## CdZnTe2(11-20) (No. 156), t_film = 6.8 Å
WC results
conduction band minimum below the vacuum level: 3.47 eV

## SiGeO4 (No. 65)
DFT (PBE) results
lattice parameter along the a axis: 6.126 Å
b-axis length: 6.202 Å
cell parameter along the c axis: 2.801 Å

## ZnV2O6 (No. 5), neutral oxygen-site vacancy (v_O) (site 2 of 3), 36-atom host supercell, chemical potentials taken from the elemental phases
vdW-DF2 results
remark: doubtful: it includes the strain energy of another functional's geometry
energy of formation: 4.15 eV

## IrAuIn4 (R-3m), (11-20) surface, 9.2 Å film
DFT (PBE) results
average DOS within approximately ±0.2 eV of the Fermi level: 0.557 states/eV per atom

## RbSO2F(001) (No. 11), t_film = 20.4 Å
r2SCAN+rVV10 results
ionization energy: 6.56 eV

## Ti4MoN5(100) (No. 12), t_film = 12.9 Å
DFT (PBEsol) results
average nearest-neighbor distance: 2.014 Å
distance between the top and bottom atomic planes of the slab: 11.73 Å
minimum nearest-neighbour distance: 1.884 Å

## L21 Ni2ZnGe
DFT (PBEsol) results
average DOS within approximately ±0.4 eV of the Fermi level: 0.505 states/eV per atom

## La2Sc8AlInN12 (C2/m)
hybrid DFT (HSE06) results
remark: doubtful: it includes the strain energy of another functional's geometry
energy of mixing ΔE_mix (reference states: LaSc4InN6 and LaSc4AlN6, both in space group C2/m): 2.340 meV/atom

## Ni2GeSi(010) (No. 11), t_film = 5.1 Å
DFT (PBE) results
average nearest-neighbor distance: 2.280 Å
distance between the top and bottom atomic planes of the slab: 3.439 Å
minimum nearest-neighbour distance: 2.250 Å

## HfTiN2 (No. 59)
SevenNet-0 (machine-learned potential) results
bulk modulus K: 290 GPa

## BaSrSnTiO6 (Pmm2)
SevenNet-l3i5 (machine-learned potential) results
Debye temperature (elastic): 512.6 K

## güggenite (MgCu2O3), (100)-oriented surface, t_film = 4.1 Å
DFT (PBE) results
work function φ: 5.01 eV